First-principles data

According to r²SCAN, MoRu3 (P63/mmc) has a Vzz(Mo) of -3.32 ×10²¹ V/m², an asymmetry parameter of the electric field gradient at Mo of 0.00, an absolute value of the nuclear quadrupole coupling constant of molybdenum of 1.77 MHz, a highest NQR transition frequency for Mo of 0.530 MHz, a Vzz(Ru) of -1.89 ×10²¹ V/m² and an asymmetry parameter of the electric field gradient at Ru of 0.27.
According to r²SCAN, CaCu5-type GdFe5 (P6/mmm, no. 191) has a Vzz(Gd) of 14.4 ×10²¹ V/m², an asymmetry parameter of the electric field gradient at Gd of 0.00, an absolute value of the nuclear quadrupole coupling constant of gadolinium of 441 MHz and a highest NQR transition frequency for Gd of 221 MHz.
According to r²SCAN, BaPdAg2In (Imm2) has a Vzz(Ba) of 5.28 ×10²¹ V/m², an asymmetry parameter of the electric field gradient at Ba of 0.42, an absolute value of the nuclear quadrupole coupling constant of barium of 30.1 MHz, a highest NQR transition frequency for Ba of 15.5 MHz, a Vzz(Pd) of -4.50 ×10²¹ V/m² and an asymmetry parameter of the electric field gradient at Pd of 0.51.
At the r²SCAN level, BaIrSn2 (Cmcm, no. 63) shows a Vzz(Ba) of -11.6 ×10²¹ V/m², an asymmetry parameter of the electric field gradient at Ba of 0.78, an absolute value of the nuclear quadrupole coupling constant of barium of 66.4 MHz, a highest NQR transition frequency for Ba of 36.5 MHz, a Vzz(Sn) of 10.1 ×10²¹ V/m² and an asymmetry parameter of the electric field gradient at Sn of 0.45.
At the r²SCAN level, LaTaGe3 (P63/mmc) shows a Vzz(La) of -0.27 ×10²¹ V/m², an asymmetry parameter of the electric field gradient at La of 0.00, an absolute value of the nuclear quadrupole coupling constant of lanthanum of 1.36 MHz, a highest NQR transition frequency for La of 0.291 MHz, a Vzz(Ta) of -17.4 ×10²¹ V/m² and an asymmetry parameter of the electric field gradient at Ta of 0.00.
At the r²SCAN level, Ca2AuZn3Ge4 (P-4m2, no. 115) shows a Vzz(Ca) of 0.64 ×10²¹ V/m², an asymmetry parameter of the electric field gradient at Ca of 0.18, an absolute value of the nuclear quadrupole coupling constant of calcium of 0.632 MHz and a highest NQR transition frequency for Ca of 0.135 MHz.
At the r²SCAN level, CuAuZn4 (C2/m, no. 12) shows a Vzz(Cu) of 1.93 ×10²¹ V/m², an asymmetry parameter of the electric field gradient at Cu of 0.50, an absolute value of the nuclear quadrupole coupling constant of copper of 10.3 MHz, a highest NQR transition frequency for Cu of 5.35 MHz, a Vzz(Zn) of 4.10 ×10²¹ V/m² and an asymmetry parameter of the electric field gradient at Zn of 0.16.
At the r2SCAN+rVV10 level, NaAg2SbS4 (I-42m, no. 121) shows a Vzz(Na) of 1.04 ×10²¹ V/m², an asymmetry parameter of the electric field gradient at Na of 0.00, an absolute value of the nuclear quadrupole coupling constant of sodium of 2.62 MHz, a highest NQR transition frequency for Na of 1.31 MHz, a Vzz(Ag) of 2.70 ×10²¹ V/m² and an asymmetry parameter of the electric field gradient at Ag of 0.00.
At the r2SCAN+U level, BaBiCoO4 (P-1) shows a Vzz(Ba) of 12.9 ×10²¹ V/m², an asymmetry parameter of the electric field gradient at Ba of 0.71, an absolute value of the nuclear quadrupole coupling constant of barium of 73.4 MHz, a highest NQR transition frequency for Ba of 39.7 MHz, a Vzz(Bi) of -68.1 ×10²¹ V/m² and an asymmetry parameter of the electric field gradient at Bi of 0.48.
At the r2SCAN+rVV10 level, calcium bismuthide (Ca3Bi2) (P-3m1, no. 164) shows a Vzz(Bi) of 4.74 ×10²¹ V/m², an asymmetry parameter of the electric field gradient at Bi of 0.00, an absolute value of the nuclear quadrupole coupling constant of bismuth of 48.4 MHz and a highest NQR transition frequency for Bi of 8.07 MHz.
According to r²SCAN, Ca2RuCu3Ga4 (P-4m2, no. 115) has a Vzz(Ca) of -0.22 ×10²¹ V/m², an asymmetry parameter of the electric field gradient at Ca of 0.11, an absolute value of the nuclear quadrupole coupling constant of calcium of 0.221 MHz and a highest NQR transition frequency for Ca of 0.047 MHz.
At the r2SCAN+rVV10 level, C10H6N2O4Se2 (P21/c) shows a Vzz(N) of -7.84 ×10²¹ V/m², an asymmetry parameter of the electric field gradient at N of 0.12, an absolute value of the nuclear quadrupole coupling constant of nitrogen of 3.88 MHz, a highest NQR transition frequency for N of 3.02 MHz, a Vzz(Se) of -52.9 ×10²¹ V/m² and an asymmetry parameter of the electric field gradient at Se of 0.59.
At the r²SCAN level, Tm8CoIn3 (P63mc) shows a Vzz(Co) of 1.09 ×10²¹ V/m², an asymmetry parameter of the electric field gradient at Co of 0.00, an absolute value of the nuclear quadrupole coupling constant of cobalt of 11.1 MHz, a highest NQR transition frequency for Co of 2.38 MHz, a Vzz(In) of 4.97 ×10²¹ V/m² and an asymmetry parameter of the electric field gradient at In of 0.82.
According to r²SCAN, Au3Cd (Pm-3m) has a Vzz(Cd) of 0.00 ×10²¹ V/m².
At the r²SCAN level, Sr2RhPtGa4 (Amm2, no. 38) shows a Vzz(Rh) of 7.17 ×10²¹ V/m² and an asymmetry parameter of the electric field gradient at Rh of 0.09.
According to r²SCAN, Sc8PtIn3 (P6_3mc, no. 186) has a Vzz(In) of 5.24 ×10²¹ V/m², an asymmetry parameter of the electric field gradient at In of 0.76, an absolute value of the nuclear quadrupole coupling constant of indium of 97.8 MHz and a highest NQR transition frequency for In of 15.5 MHz.
According to r2SCAN+rVV10, BaSrRhGa (R3m, no. 160) has a Vzz(Ba) of -9.41 ×10²¹ V/m², an asymmetry parameter of the electric field gradient at Ba of 0.00, an absolute value of the nuclear quadrupole coupling constant of barium of 53.7 MHz, a highest NQR transition frequency for Ba of 26.8 MHz, a Vzz(Sr) of -2.12 ×10²¹ V/m² and an asymmetry parameter of the electric field gradient at Sr of 0.00.
At the r2SCAN+rVV10 level, RhPaTe2 (P2_1/m, no. 11) shows a Vzz(Rh) of 22.4 ×10²¹ V/m² and an asymmetry parameter of the electric field gradient at Rh of 0.25.
At the r²SCAN level, CoFeAlSe4 (P4122) shows a Vzz(Al) of -0.52 ×10²¹ V/m², an asymmetry parameter of the electric field gradient at Al of 0.49, an absolute value of the nuclear quadrupole coupling constant of aluminum of 1.83 MHz and a highest NQR transition frequency for Al of 0.528 MHz.
According to r²SCAN, Mg3RhPt2In3 (P-62m) has a Vzz(In) of -8.98 ×10²¹ V/m², an asymmetry parameter of the electric field gradient at In of 0.37, an absolute value of the nuclear quadrupole coupling constant of indium of 168 MHz and a highest NQR transition frequency for In of 27.6 MHz.
According to r²SCAN, PdCrPaO6 (P-31c, no. 163) has a Vzz(Cr) of -0.42 ×10²¹ V/m², an asymmetry parameter of the electric field gradient at Cr of 0.75, an absolute value of the nuclear quadrupole coupling constant of chromium of 1.52 MHz, a highest NQR transition frequency for Cr of 0.831 MHz, a Vzz(O) of 12.6 ×10²¹ V/m² and an asymmetry parameter of the electric field gradient at O of 0.56.
According to r²SCAN, LaRhPdGe2 (P4/nmm) has a Vzz(Pd) of -0.92 ×10²¹ V/m², an asymmetry parameter of the electric field gradient at Pd of 0.00, an absolute value of the nuclear quadrupole coupling constant of palladium of 14.7 MHz and a highest NQR transition frequency for Pd of 4.42 MHz.
At the r2SCAN+rVV10 level, Ba4AuAsO (Cmcm) shows a Vzz(As) of -5.83 ×10²¹ V/m², an asymmetry parameter of the electric field gradient at As of 0.02, an absolute value of the nuclear quadrupole coupling constant of arsenic of 43.9 MHz, a highest NQR transition frequency for As of 21.9 MHz, a Vzz(O) of 3.87 ×10²¹ V/m² and an asymmetry parameter of the electric field gradient at O of 0.00.
According to r²SCAN, Ag4TeSe (Amm2, no. 38) has a Vzz(Ag) of 3.97 ×10²¹ V/m², an asymmetry parameter of the electric field gradient at Ag of 0.20, a Vzz(Te) of -6.45 ×10²¹ V/m², an asymmetry parameter of the electric field gradient at Te of 0.23, a Vzz(Se) of 7.41 ×10²¹ V/m² and an asymmetry parameter of the electric field gradient at Se of 1.
According to r²SCAN, CaMg6Ga2 (P4/mmm, no. 123) has a Vzz(Ca) of 0.66 ×10²¹ V/m², an asymmetry parameter of the electric field gradient at Ca of 0.00, an absolute value of the nuclear quadrupole coupling constant of calcium of 0.653 MHz, a highest NQR transition frequency for Ca of 0.140 MHz and a Vzz(Ga) of 0.03 ×10²¹ V/m².
According to r2SCAN+rVV10, C6H4KN3O3S (P2_12_12_1, no. 19) has a Vzz(K) of 2.88 ×10²¹ V/m², an asymmetry parameter of the electric field gradient at K of 0.71, an absolute value of the nuclear quadrupole coupling constant of potassium of 4.20 MHz, a highest NQR transition frequency for K of 2.27 MHz, a Vzz(S) of -0.35 ×10²¹ V/m² and an asymmetry parameter of the electric field gradient at S of 0.49.
At the r²SCAN level, Mg3Ir4Ge4 (Immm, no. 71) shows a Vzz(Ge) of -12.7 ×10²¹ V/m², an asymmetry parameter of the electric field gradient at Ge of 0.46, an absolute value of the nuclear quadrupole coupling constant of germanium of 60.0 MHz and a highest NQR transition frequency for Ge of 9.83 MHz.
According to r2SCAN+rVV10, Cs2Y2SeS3 (P3m1, no. 156) has a Vzz(Se) of 0.93 ×10²¹ V/m² and an asymmetry parameter of the electric field gradient at Se of 0.00.
At the r2SCAN+rVV10 level, RbAg3ZrS4 (P-43m, no. 215) shows a Vzz(Rb) of 0.00 ×10²¹ V/m², a Vzz(Ag) of -3.88 ×10²¹ V/m², an asymmetry parameter of the electric field gradient at Ag of 0.00, a Vzz(Zr) of 0.00 ×10²¹ V/m², a Vzz(S) of -6.41 ×10²¹ V/m² and an asymmetry parameter of the electric field gradient at S of 0.00.
At the r2SCAN+rVV10 level, Ba4InP4 (P4_2/nmc, no. 137) shows a Vzz(Ba) of -5.49 ×10²¹ V/m², an asymmetry parameter of the electric field gradient at Ba of 0.33, an absolute value of the nuclear quadrupole coupling constant of barium of 31.3 MHz, a highest NQR transition frequency for Ba of 15.9 MHz, a Vzz(In) of 1.09 ×10²¹ V/m² and an asymmetry parameter of the electric field gradient at In of 0.00.
According to r²SCAN, K2CuMnS4 (Fddd) has a Vzz(S) of -7.02 ×10²¹ V/m², an asymmetry parameter of the electric field gradient at S of 0.97, an absolute value of the nuclear quadrupole coupling constant of sulfur of 11.8 MHz and a highest NQR transition frequency for S of 6.74 MHz.
At the r²SCAN level, Sc6Ag5Zn (Immm, no. 71) shows a Vzz(Zn) of 0.41 ×10²¹ V/m², an asymmetry parameter of the electric field gradient at Zn of 0.91, an absolute value of the nuclear quadrupole coupling constant of zinc of 1.20 MHz and a highest NQR transition frequency for Zn of 0.323 MHz.